When an AbA-BcB-AbA-stacked WSe2/MoSe2/WSe2 heterotrilayer (registry given bottom first, anions in caps, strained to a shared lattice constant a) is calculated with HSE06 on r2SCAN+rVV10 geometries (remark: not checked against measurements), the fraction of the CBM probability density in layer 2 from the bottom is 100 % and the fraction of the CBM probability density in layer 3 from the bottom is 0.00 %.
When single-layer MoS2 encapsulated by one WS2 layer on each side in an AbA BaB AbA sequence (registry given bottom first, anions in caps, strained to a shared lattice constant a) is calculated with rev-vdW-DF2 with spin-orbit coupling (remark: not checked against measurements), the fraction of the CBM probability density in layer 2 from the bottom is 56 % and the fraction of the CBM probability density in layer 3 from the bottom is 22 %.
We ran r2SCAN+rVV10 on a 3-layer stack of WSi2N4 in AbBcBbA CaAbAaC AcCbCcA stacking (stacking listed bottom to top, anions in uppercase) (remark: not checked against measurements) and found that its fraction of the CBM probability density in layer 2 from the bottom is 0.00 % and its fraction of the CBM probability density in layer 3 from the bottom is 0.00 %.
We ran rev-vdW-DF2 with spin-orbit coupling on a 3-layer WSe2 slab with the stacking sequence AbA BcB CaC (stacking listed bottom to top, anions in uppercase) (remark: not checked against measurements) and found that its fraction of the CBM probability density in layer 2 from the bottom is 45 % and its fraction of the CBM probability density in layer 3 from the bottom is 16 %.
When a 3-layer stack of GaS in AbbA BaaB AbbA stacking (stacking listed bottom to top, anions in uppercase) is calculated with rev-vdW-DF2 with spin-orbit coupling (remark: not checked against measurements), the fraction of the CBM probability density in layer 2 from the bottom is 41 % and the fraction of the CBM probability density in layer 3 from the bottom is 30 %.
When a 3-layer MoSe2 structure ordered AbA, CaC, AcA from bottom to top (stacking listed bottom to top, anions in uppercase) is calculated with rev-vdW-DF2 with spin-orbit coupling (remark: not checked against measurements), the fraction of the CBM probability density in layer 2 from the bottom is 53 % and the fraction of the CBM probability density in layer 3 from the bottom is 29 %.